RhW7Se16 (space group Amm2, orthorhombic); r2SCAN+rVV10; bulk modulus K 50 GPa
SmAgO2 (space group R-3m); r2SCAN meta-GGA; bulk modulus K 111 GPa
Ba2ZrO4 (space group Pbam, orthorhombic); r2SCAN meta-GGA; bulk modulus K 105 GPa
Zr32C31 (space group Pm-3m, cubic); r2SCAN meta-GGA; bulk modulus K 224 GPa
TaNi5 (space group C2/m); r2SCAN+rVV10; bulk modulus K 244 GPa
CuAl3As2Se2 (space group P-4m2); r2SCAN meta-GGA; bulk modulus K 74 GPa
CsTe4 (space group P21/c); r2SCAN+rVV10; bulk modulus K 18 GPa
K2Na5 (space group R-3m); r2SCAN meta-GGA; bulk modulus K 6 GPa